Calculated properties

Within HSE06+D3(BJ), a neutral Se-on-W antisite (next to 4 S and 2 Se) in NbW3S2Se6 (Imm2) (24-atom cell, from the pure elements) (remark: doubtful: it includes the strain energy of another functional's geometry) is found to have a defect formation energy of 4.1 eV.
A sheet of MgSn2O3 (Pmmn) (1 layer) was studied in r2SCAN+D3(BJ), where its ionization potential equals 5.5 eV.
Within LDA, SrTiIr (P4/nmm) is found to have a density of states within about 0.2 eV of the Fermi level of 1.095 states/eV per atom.
The (11-20) surface of Ta2MoN3 (P-6m2) (5.8 Å film) was studied in PBEsol, where its work function equals 4.4 eV.
Within PBEsol, the platinum silver fluoride PtAgF6 (R-3) is found to have a density of states within about 0.4 eV of the Fermi level of 0.749 states/eV per atom.
Within r2SCAN, a neutral N_i center in Hf4BN3 (Pm-3m) (32-atom simulation cell) is found to have a density of states within about 0.4 eV of the Fermi level of 0.233 states/eV per atom.
TaVCSe2 (P3m1) was studied in rVV10, where its elastic constant C33 equals 71.69 GPa, its elastic constant C44 equals 17.23 GPa and its Poisson's ratio (Hill average) equals 0.242.
A sheet of CrTe2I (C2/m) (2 monolayers) was studied in HISS, where its net moment equals 0.8 μB per atom.
InGaSe2 (P3m1) was studied in rev-vdW-DF2, where its volume equals 27 Å³ per atom.
Within HSE06+D3(BJ), Ta substituting for Ag in AgNCO (P21/m) (1 in 8) is found to have a substitution energy of 2.8 eV.
The (100) surface of stishovite (SiO2) (P42/mnm) (10.5 Å film) was studied in revTPSS (remark: doubtful: it includes the strain energy of another functional's geometry), where its surface energy equals 1.3 J/m². Measurements on SiO2 (phase not stated) find a mean surface energy of 0.3 J/m².
intermetallic Nb5Mo4 (100) (I4/mmm) (14.4 Å slab) was studied in HSE03 (remark: doubtful: it includes the strain energy of another functional's geometry), where its surface energy equals 3.5 J/m².